First-principles data

With LAK, we obtain for ordered Sn0.5Si0.5O2 (P21/c) a computed band gap E_g of 3.0 eV.